Calculated properties

Compound & Symmetry & Functional & Remark & Net moment [μB/atom] \\
\hline
monoclinic TaMo2N3 & C2/m & r2SCAN & - & 0.00 \\
NiIn4C2 & P21 & r2SCAN & - & 0.00 \\
monoclinic Ge2IrO6 & C2/c & r2SCAN & - & 0.00 \\
monoclinic Sc2Br3 & C2/m & r2SCAN & - & 0.00 \\
HfIrSiTe6 & P312 & r2SCAN+rVV10 & - & 0.00 \\
ScTiCoPd5 & P4/mmm & r2SCAN & the magnetic order is undecided & 0.17 \\
rhombohedral lanthanum sesquisulfide & R-3c & r2SCAN+rVV10 & - & 0.00 \\
rhombohedral Fr4HgSb2 & R-3m & r2SCAN+rVV10 & - & 0.00 \\